Simulation summary

Compound	Symmetry	Method	Result
(C6H16O2N4)F2	P21/c	HSE06+D3	formation enthalpy -0.56 eV/atom
TiTa6Nb2	P-3m1	the Boltzmann equation for a metal (on r²SCAN's electron-phonon coupling, with PBEsol's spin-orbit correction)	r2SCAN electron mean free path at 300 K, including any spin-orbit correction 1.7 nm; resistivity due to electron-phonon scattering at 300 K 62.41 micro-ohm cm; ρ(300 K) for 8 nm × 8 nm wire (r2SCAN, SOC-corrected where applicable) 66.2 micro-ohm cm; Drude relaxation time at 300 K (r2SCAN, with any spin-orbit correction) 3.9 fs; resistivity anisotropy ρ_max/ρ_min (r2SCAN, with any spin-orbit correction) 1.31; minimum over directions of the phonon-limited resistivity ρ at 300 K (r2SCAN, with SOC correction if any) 57.51 micro-ohm cm
orthorhombic La4S3	No. 65	r2SCAN	ρ(300 K) for 8 nm × 8 nm wire (r2SCAN, SOC-corrected where applicable) 51.1 micro-ohm cm; Drude relaxation time at 300 K (r2SCAN, with any spin-orbit correction) 12.7 fs; electrical resistivity due to phonon scattering at 77 K in the Ziman approximation, using r2SCAN with any correction for spin-orbit interaction 9.01 micro-ohm cm; unscreened free-carrier plasma energy (r2SCAN meta-GGA, any SOC correction included) 2.78 eV; temperature coefficient of the phonon-limited resistivity at 300 K 0.355 % per K; resistivity anisotropy ρ_max/ρ_min (r2SCAN, with any spin-orbit correction) 2.75
MAX-phase Mo2GaC(20-21) surface	-	r2SCAN	surface energy σ 1.86 J m⁻²